Simulation summary

pristine surface of amorphous InGaZnO4, C atom (bonded to 2 F, and to O and Ga of the surface) of intact adsorbed CF2, θ = 0.86 nm⁻² by r2SCAN+rVV10 (remark: one small patch, and a learned potential made the glass; at best metastable, as a reacted form is lower; a bond of the surface opens) -> min. C-F bond distance 1.35 angstrom, distance from C to its farthest bonded F neighbor 1.41 angstrom, C–O bond length to the surface 1.35 angstrom, C–Ga bond length to the surface 2.02 angstrom, height along the surface normal, measured from the adsorbate-free slab's topmost heavy atom 0.0 angstrom
SiF3N(CH3)2 on Si-terminated NbSi2(10-12) by detailed balance with unit sticking on r2SCAN+rVV10//rev-vdW-DF2 (remark: the same calculation in rev-vdW-DF2 missed its lab check on binding energies) -> log10(k_d/s⁻¹) for desorption at 200 °C 11.4, log10(k_d/s⁻¹) for desorption at 300 °C 12.4, log10(k_d/s⁻¹) for desorption at 400 °C 13.0
second intermediate in Ga–As bond cleavage of GaCl2(H2O)-AsH2 (GaAs cluster model) by HBr in water, 3 further explicit waters, etchant at 1 mol/L, its parts already together, a path on which the metal first binds the new group; at this point: with the bond whole and a new group other than water on the metal by ωB97M-V/SMD//B3LYP-D4 -> Wiberg bond order (WBO) of the gallium–arsenic bond to the leaving group 0.74, intrinsic atomic orbital partial charge on the central gallium atom 0.63 e, q_IAO(leaving As) 0.45 e, new-bond Ga–Br Wiberg index 0.89
bare monoclinic HfO2(-111), band of the skeletal bend at Hf bonded to three Cl and two O (mixed with the antisymmetric Hf-O stretch of O bonded to four Hf; antisymmetric Hf-O stretch of O bonded to three Hf; the lower in wavenumber of 2 such; one mode per cell) at the reacting site after the step HfCl4 → HfCl3* + Cl*, 1.3 nm² cell by DFT-PBEsol (remark: not checked against measurements; the product may have lower forms; less sure, as it couples to atoms that were held; rough, from few k-points) -> in-plane IR intensity per cell (x + y) 430 km/mol
bixbyite indium sesquioxide, beryllium dopant on an indium site, In site, CN = 6 (O), d_avg = 2.19 Å, M = 1 μB (q = 0), 0 μB (q = -1) by DD-r2SCAN (remark: the same atoms are lower as another defect; the host also self-traps holes; such values missed their lab check) -> emission bandwidth at 0 K for hole capture by a center of charge -1 0.45 eV
wurtzite AlN with Mg on 12.5% of the cation sites and Mo on 4.17% of the cation sites, stress-free, one quasi-random Al40Mg6Mo2N48 cell by DFT-r2SCAN -> clamped static relative permittivity perpendicular to the c axis 8.84, static dielectric tensor component ε_33 at fixed strain 11.33
alpha-quartz silicon(IV) oxide, defect pair of a hafnium dopant on a silicon site and a missing oxygen atom, charge 0, atom: Si with 3 O at 1.64 to 1.65 Å, 1.5 Å from the defect by DFT-r2SCAN (remark: the vacancy's electrons may be shared out unevenly) -> ground-state Bader charge of Si 1.99 e, change in Si Bader charge relative to the perfect crystal -1.24 e
surface dissociation step C2H2* + * → CHC* + H* on Al/Rh-terminated RhAl(110) by rev-vdW-DF2 (remark: not checked against measurements) -> reaction energy at infinite separation of the adsorbed species 0.45 eV
ClF3/Si(100)-(2×1)-H (one H bonded to each dimer atom), molecular adsorbate, areal density 0.85 nm⁻² by rev-vdW-DF2//r2SCAN+rVV10 (remark: not checked against measurements; at best metastable, as a reacted form is lower in r2SCAN+rVV10) -> binding energy to the surface (negative if bound) -0.50 eV
fragmentation of surface-bound Ti(CH3)Cl3 into surface-bound TiCl3 and CH3 on the Si-terminated (021) plane of C49-type TiSi2 (a shortest, b longest) by harmonic transition-state theory on optB88-vdW//rev-vdW-DF2 (remark: the same calculation in rev-vdW-DF2 missed its lab check on barriers; DFT didn't follow the whole path) -> base-10 logarithm of the forward reaction rate constant in s⁻¹ at 200 °C 6.3, base-10 logarithm of the forward reaction rate constant in s⁻¹ at 300 °C 7.2, base-10 logarithm of the forward reaction rate constant in s⁻¹ at 400 °C 7.9, log10 of the reactive sticking probability at 300 °C -4.4
dissociation of adsorbed CH3CH2CH2C into adsorbed CH3CH2CHC and H on Mo(110) by RPBE//rev-vdW-DF2 (remark: not checked against measurements) -> reaction energy at infinite separation of the adsorbed species -0.03 eV
Rb3Cu8Se6 (#12), r2SCAN-relaxed structure, b < c < a by r2SCAN+SOC -> Fermi velocity averaged over the Fermi surface 2.38 ×10⁵ m/s